Calculated properties

According to MACE-MPA-0+D3(BJ) (machine-learned potential), an atomically thin sheet of MgPbBr4 [P2/m] (number of layers: 1) has a cleavage energy E_cl of 0.17 J/m^2. At the r²SCAN+D3(BJ) level, an atomically thin sheet of LiZnCl3 [C2/m] (number of layers: 1) shows a cleavage energy E_cl of 0.21 J/m^2.